Calculations on trigonal Ti2AsTe2 (P-3m1, trigonal) with r²SCAN+rVV10 yield a magnetic moment of 0.00 μB per atom.
With r2SCAN, we obtain for tetragonal LaC2 a magnetic moment of 0.00 μB per atom.
With r2SCAN, we obtain for tetragonal UCoC2 (P4/nmm, tetragonal) a magnetic moment of 0.00 μB per atom.
With r²SCAN+rVV10, we obtain for monoclinic Sr2CrCl6 (C2/m, monoclinic) a magnetic moment of 0.00 μB per atom.
With r2SCAN, we obtain for NaYTc2O6 (Pmc21) a magnetic moment of 0.00 μB per atom.
With r2SCAN, we obtain for orthorhombic Ti2NiPd (Pmmn, orthorhombic) a magnetic moment of 0.16 μB per atom.
Calculations on LiBaP (P-6m2) with LAK yield a magnetic moment of 0.00 μB per atom.
With PBE, we obtain for MoH (P63/mmc) a magnetic moment of 0.00 μB per atom.
Calculations on CrVF4 (C2/m) with r2SCAN yield a magnetic moment of 0.00 μB per atom.
With r²SCAN+rVV10, we obtain for trigonal ZrTi2S6 (P-31m, trigonal) a magnetic moment of 0.00 μB per atom.
With r2SCAN, we obtain for orthorhombic Rb2PtS2 (Immm, orthorhombic) a magnetic moment of 0.00 μB per atom.
Calculations on perovskite RbCuF3 (I4/mcm, tetragonal) with r²SCAN+rVV10 yield a magnetic moment of 0.00 μB per atom.
Calculations on rhombohedral GaMoF6 (R-3, rhombohedral) with r²SCAN+U (remark: the magnetic order is undecided) yield a magnetic moment of 0.38 μB per atom.
Calculations on trigonal CaI2 (P-3m1, trigonal) with vdW-DF3-opt2 yield a magnetic moment of 0.00 μB per atom.
With r2SCAN, we obtain for hexagonal BeNiO3 (P6_3/m, hexagonal) a magnetic moment of 0.00 μB per atom.
With PBE, we obtain for rhombohedral AlV(BO3)2 (R-3, rhombohedral) a magnetic moment of 0.20 μB per atom.
In the lab, MnB (Pnma) shows a saturation moment per atom of 0.915 μB (FeB type). With r2SCAN, we obtain for β-MnB a magnetic moment of 1.04 μB per atom.
Calculations on orthorhombic Mo2Ni3Ga2B2 (Cmmm, orthorhombic) with PBE yield a magnetic moment of 0.00 μB per atom.
Calculations on triclinic CrVBO7 (P1, triclinic) with r²SCAN+U yield a magnetic moment of 0.00 μB per atom.
With r2SCAN, we obtain for monoclinic Nb2F9 (C2, monoclinic) a magnetic moment of 0.00 μB per atom.
With r2SCAN, we obtain for orthorhombic Y3Mn2Si3 (Cmcm, orthorhombic) a magnetic moment of 0.00 μB per atom.
With PBEsol, we obtain for Pd3Pb2S2 (R-3m) a magnetic moment of 0.00 μB per atom.
With r2SCAN, we obtain for rhombohedral La2Cu17 (R-3m, rhombohedral) a magnetic moment of 0.00 μB per atom.
Calculations on tetragonal MgV2O4 (I4_1/amd, tetragonal) with r2SCAN yield a magnetic moment of 0.00 μB per atom.